crystal	space group	method	result
TaVWC2	R3m	PET-OMAD-S (machine-learned potential)	elastic constant C44 114.0 GPa; Poisson's ratio (Hill average) 0.299; longitudinal speed of sound in a polycrystal 5.811 km/s; transverse speed of sound in a polycrystal 3.109 km/s; elastic Debye temperature 461.2 K
YInGa2O6	R3	MACE-MPA-0 (machine-learned potential)	elastic constant C44 59.26 GPa; Poisson's ratio (Hill average) 0.332; longitudinal speed of sound in a polycrystal 6.302 km/s; transverse speed of sound in a polycrystal 3.159 km/s; elastic Debye temperature 461.1 K
YSc3In3N7	I4mm	PET-OMat-S (machine-learned potential)	elastic constant C44 120.3 GPa
Y2ScAlO6	R-3	SevenNet-l3i5 (machine-learned potential)	elastic constant C44 51.48 GPa; Poisson's ratio (Hill average) 0.291; longitudinal speed of sound in a polycrystal 6.869 km/s; transverse speed of sound in a polycrystal 3.728 km/s; elastic Debye temperature 545.8 K